Computed values

[r2SCAN] clinopyroxene MgGeO3, phosphorus incorporated on the oxygen sublattice (site 2 of 3), 1 out of 24: ΔE_sub = 6.83 eV
[OFR2] pyrite-type PbO2, rhodium incorporated on the lead sublattice, 1 out of 8 (remark: doubtful: it includes the strain energy of another functional's geometry): ΔE_sub = 0.68 eV
[PBEsol] Zr6InAl in P4/mmm, Zn substituting for In, 1 in 4: ΔE_sub = 0.52 eV
[LDA] tetragonal Ba2CuZnO4 in #123, antimony incorporated on the copper sublattice, 1 out of 4 (remark: doubtful: it includes the strain energy of another functional's geometry): ΔE_sub = 0.94 eV
[HSE06] pyrochlore La2Ir2O7, sulfur incorporated on the oxygen sublattice (next to 4 La), 1 out of 28 (remark: doubtful: the cell isn't fully relaxed): ΔE_sub = 6.51 eV
[r2SCAN] trigonal Ti2W3C2N3 in #156, fluorine incorporated on the carbon sublattice (next to 6 W), 1 out of 8: ΔE_sub = 2.84 eV
[SevenNet-0 (machine-learned potential)] CoCu3Al6 in P3m1, Si substituting for Al (site 6 of 6), 1 in 18: ΔE_sub = 0.50 eV
[PET-OMAD-S (machine-learned potential)] A15 Nb3In, tantalum incorporated on the niobium sublattice, 1 out of 24: ΔE_sub = 0.10 eV